Simulation summary

conversion of one Mo(PF3)6(g) with 6 (CH3)2NNH2(g) to Mo(s), releasing 12 HCN(g), 6 PH3(g) and 18 HF(g) / optB88-vdW//rev-vdW-DF2 (remark: this method missed its lab check, putting depositions too far uphill) / reaction free energy at 300 °C with each gas at 1 bar: 0.03 eV
reaction 9/4 MoSi2(s) + Mo(PF3)6(g) → 11/4 MoP2(s) + 1/2 MoP(s) + 9/2 SiF4(g) / rev-vdW-DF2 (remark: this method missed its lab check, putting depositions too far uphill) / reaction free energy at 200 °C with each gas at 1 bar: -16.69 eV / reaction free energy at 300 °C with each gas at 1 bar: -17.16 eV / reaction free energy at 400 °C with each gas at 1 bar: -17.63 eV